Formula & Case & Functional & Remark & Transition-state Bader charge of the reacting O atom [e] & Transition-state Bader charge of the reacting Ru atom [e] & Transition-state Bader charge of the reacting C atom [e] \\
\hline
amorphous SiO$_{2}$ surface bearing 4.1 OH groups per nm² & reaction Ru(tmm)(CO)3 → Ru(tmm)(CO)2* + CO (Ru(tmm)(CO)3 = tricarbonyl(trimethylenemethane)ruthenium) at a full inhibitor layer of butyltrihydroxysilane (bound by Si(nBu)(OH)3 + H* → SiC4H11O2* + H2O; 2.8 per nm²), less one molecule per cell,, surface cell area 1.45 nm² & r2SCAN+rVV10 & one patch of a glass that a learned potential made; the slab has a lower form & -1.50 & 0.86 & 1.17 \\